When the (010) surface of orthorhombic GeMgN2 [Pna2_1] is calculated with r2SCAN meta-GGA, the semilocal ionisation energy is 5.93 eV and the semilocal electron affinity is 2.61 eV.
We ran r2SCAN meta-GGA on the (0001) surface of Zn4Sb2O9 [P-3c1] and found that its semilocal ionisation energy is 6.51 eV and its semilocal electron affinity is 4.65 eV.